Computed values

DD-r2SCAN run on m-HfO2, pair made of an O vacancy and Lu on the Hf site, O sublattice position coordinated by 3 Hf atoms, mean separation 2.08 Å, total spin magnetization 1 μB (charge state 0), 0 μB (charge state -1) (remark: such values missed their lab check) finished: vertical emission energy if radiative (electron capture at charge 0) = 0.58 eV, vertical photoionization energy (electron release from charge -1) = 2.54 eV
HSE06 run on rhombohedral perovskite AlLaO3, La vacancy, spin magnetic moments of 1 and 0 μB in charge states -2 and -3, respectively (remark: such energies were too low in their lab check) finished: vertical emission energy if radiative (electron capture at charge -2) = 3.38 eV, vertical photoionization energy (hole release from charge -2) = 2.08 eV
HSE06 run on C-type Y2O3, vanadium on the Y site, Y sublattice position coordinated by 6 O atoms, mean separation 2.28 Å, total spin magnetization 2 μB (charge state 0), 3 μB (charge state -1) (remark: such energies were too low in their lab check) finished: vertical emission energy if radiative (electron capture at charge 0) = 0.32 eV, vertical photoionization energy (electron release from charge -1) = 2.88 eV
HISS run on anatase TiO2 (I41/amd), Cr on Ti's site, net spin 2 μB at charge +2 and 1 μB at charge +1 (remark: the same atoms are lower as another defect; the spin is unsure; such values missed their lab check) finished: vertical emission energy if radiative (electron capture at charge +2) = 1.63 eV
HISS run on 4H-SiC (P63mc), P on C's site next to Sc on Si's site, on the quasi-cubic site of C and the quasi-cubic site of Si, net spin 1 μB at charge +1 and 0 μB at charge 0 (remark: such values missed their lab check) finished: vertical emission energy if radiative (electron capture at charge +1) = 2.65 eV, vertical photoionization energy (electron release from charge 0) = 3.61 eV, vertical emission energy if radiative (hole capture at charge 0) = 0.07 eV, vertical photoionization energy (hole release from charge +1) = 1.03 eV
HISS run on α-Al2O3, Au on the Al site, spin magnetic moments of 0 and 1 μB in charge states +2 and +1, respectively (remark: such values missed their lab check) finished: vertical emission energy if radiative (electron capture at charge +2) = 5.55 eV, vertical photoionization energy (electron release from charge +1) = 8.61 eV, vertical emission energy if radiative (hole capture at charge +1) = 0.84 eV, vertical photoionization energy (hole release from charge +2) = 3.89 eV
HSE06 run on wurtzite GaN (P63mc), Al on Ga's site next to Li on Ga's site, net spin 3 μB at charge +1 and 2 μB at charge 0 (remark: the same atoms are lower as another defect; the spin is unsure; such energies were too low in their lab check) finished: vertical emission energy if radiative (electron capture at charge +1) = 2.63 eV, vertical photoionization energy (hole release from charge +1) = 0.58 eV
r2SCAN run on monoclinic ZrO2 (P21/c), Ti on Zr's site, net spin 1 μB at charge -1 and 2 μB at charge -2 (remark: one charge would lose its carrier to a band; the host also self-traps holes; such energies were too low in their lab check) finished: vertical emission energy if radiative (hole capture at charge -2) = 3.66 eV
DD-r2SCAN run on MgO, Co on the Mg site, spin magnetic moments of 1 and 0 μB in charge states +2 and +1, respectively (remark: the spin is unsure; a lower electronic state was found; such values missed their lab check) finished: vertical emission energy if radiative (electron capture at charge +2) = 6.47 eV, vertical photoionization energy (electron release from charge +1) = 8.37 eV, vertical emission energy if radiative (hole capture at charge +1) = 0.25 eV, vertical photoionization energy (hole release from charge +2) = 2.15 eV
DD-r2SCAN run on hexagonal La2O3, Sb on the La site, spin magnetic moments of 1 and 0 μB in charge states +1 and 0, respectively (remark: one charge is never the lowest (negative U); the host also self-traps holes; such values missed their lab check) finished: vertical emission energy if radiative (hole capture at charge 0) = 1.18 eV, vertical photoionization energy (hole release from charge +1) = 3.64 eV
HISS run on beta-Si3N4 (P63/m), Al on Si's site next to C on Si's site, net spin 1 μB at charge 0 and 0 μB at charge -1, in a metastable form at charge -1 (remark: such values missed their lab check) finished: vertical emission energy if radiative (electron capture at charge 0) = 3.36 eV, vertical photoionization energy (electron release from charge -1) = 5.39 eV, vertical emission energy if radiative (hole capture at charge -1) = 1.23 eV, vertical photoionization energy (hole release from charge 0) = 3.27 eV
HISS run on bixbyite In2O3 (Ia-3), Zn on the In site, indium site having 6 oxygen neighbours, mean distance 2.19 Å, excess of spin-up over spin-down worth 1 μB at charge 0 and 0 μB at charge -1, charge 0 relaxed to a metastable form (remark: the same atoms are lower as another defect; the host also self-traps holes; such values missed their lab check) finished: vertical emission energy if radiative (hole capture at charge -1) = 0.29 eV, vertical photoionization energy (hole release from charge 0) = 2.75 eV
HSE06 run on Si, pair made of a substitutional Ga dopant and a substitutional Au dopant, spin magnetic moments of 1 and 2 μB in charge states +1 and 0, respectively (remark: the spin is unsure; such energies were too low in their lab check) finished: vertical emission energy if radiative (electron capture at charge +1) = 0.86 eV, vertical photoionization energy (electron release from charge 0) = 1.02 eV, vertical emission energy if radiative (hole capture at charge 0) = 0.12 eV, vertical photoionization energy (hole release from charge +1) = 0.28 eV
DD-r2SCAN run on AlN, pair made of an Al vacancy and S on the N site, spin magnetic moments of 3 and 2 μB in charge states +1 and 0, respectively (remark: the spin is unsure; such values missed their lab check) finished: vertical emission energy if radiative (electron capture at charge +1) = 3.67 eV, vertical photoionization energy (electron release from charge 0) = 5.35 eV, vertical emission energy if radiative (hole capture at charge 0) = 1.29 eV, vertical photoionization energy (hole release from charge +1) = 2.98 eV
HISS run on α-quartz SiO2 (P3221), pair made of Hf on the Si site and F on the O site, net magnetization 0 μB (q = +1), 1 μB (q = 0), metastable geometry for q = +1 (remark: it has rearranged away from the named sites; one charge is never the lowest (negative U); such values missed their lab check) finished: vertical emission energy if radiative (electron capture at charge +1) = 0.33 eV, vertical photoionization energy (electron release from charge 0) = 6.72 eV, vertical emission energy if radiative (hole capture at charge 0) = 2.25 eV, vertical photoionization energy (hole release from charge +1) = 8.64 eV
r2SCAN run on diamond (C), NV center, spin magnetic moments of 1 and 2 μB in charge states 0 and -1, respectively (remark: may be a broken-symmetry spin state; such energies were too low in their lab check) finished: vertical emission energy if radiative (electron capture at charge 0) = 2.14 eV, vertical photoionization energy (electron release from charge -1) = 2.33 eV, vertical emission energy if radiative (hole capture at charge -1) = 2.03 eV, vertical photoionization energy (hole release from charge 0) = 2.22 eV
DD-r2SCAN run on zinc-blende GaAs (F-43m), S on As's site next to interstitial H, net spin 0 μB at charge +2 and 1 μB at charge +1, in a metastable form at charge +2 (remark: one charge is never the lowest (negative U); the pair isn't bound at some charges; such values missed their lab check) finished: vertical emission energy if radiative (electron capture at charge +2) = 0.28 eV, vertical photoionization energy (hole release from charge +2) = 1.07 eV
DD-r2SCAN run on HfZrO4 (Pc), C on O's site, on the O site with 2 Hf + 2 Zr neighbours at a mean 2.19 Å, and after taking an electron on the O site with 2 Hf + 2 Zr neighbours at a mean 2.19 Å, net spin 0 μB at charge +4 and 1 μB at charge +3, in a metastable form at charge +3 (remark: it has rearranged away from the named sites; the host also self-traps holes; such values missed their lab check) finished: vertical emission energy if radiative (hole capture at charge +3) = 3.28 eV